At the DD-PBE0 on HSE06 geometries level, Al on Si's site next to Al on Si's site in diamond cubic Si in Fd-3m (charge -1, spin 1/2, about D3d symmetry, nucleus: Si with 4 Si at 2.35 to 2.36 Å, 5.86 Å from the atom with the most spin, mean of 6 alike) shows a Voronoi spin population of the atom of 0.011 electrons. According to HSE06 at r2SCAN's lattice, nitrogen substituting for oxygen (N_O) in GaInO₄Zn in P2/m (Ga and Zn ordered in rows, charge -1, Cs symmetry, local vibrational mode: the highest of 2) (remark: its lab check passed, but had no case like this) has a wave number within the harmonic approximation of 765 cm^-1. At the r2SCAN ΔSCF on r2SCAN+rVV10 geometries level, a bare anatase-phase TiO₂ (101) substrate shows an O 1s binding energy (interior line, about 6 Å deep, referenced to the vacuum level, calibrated to one measured line) of 535.58 eV. At the rev-vdW-DF2 level, the band of the bend of CH bonded to two C and Ru (mixed with the skeletal bend at CH bonded to two C and Ru; the 5th highest in wavenumber of 5 such; 6 modes per cell) at the reacting site after the step O-H* + Ru(EtCp)(dmpd) → O-Ru(EtCp)* + Hdmpd (dmpd = 2,4-dimethylpentadienyl) on α-cristobalite SiO₂(101) slab bearing 4.9 single silanols (≡Si-OH) per square nanometer of surface (cell covering 1.6 square nanometres) (remark: such values missed their lab check in r2SCAN+rVV10; the product may have lower forms) shows an intensity-weighted mean harmonic frequency of 822 cm^-1.